Simulation summary

With r2SCAN+rVV10, we obtain for the etch step SF4(g) → 2 F (each on 1 In) + SF2 (on 1 As) (SF4 breaking its S-F bond) on clean (110) surface of InAs (A = 1.57 nm² per surface cell) (remark: not checked against measurements) an E(product) − E(separated reactants) of -1.43 eV.

Calculations on the reaction cyclo[CCHCH2CH2CHCHCH2CH]* → cyclo[CCH2CH2CHCCHCH2CH]* + H* on Pt(111) with r2SCAN+rVV10//rev-vdW-DF2 (remark: not checked against measurements) yield a reaction energy at infinite separation of the adsorbed species of -0.33 eV.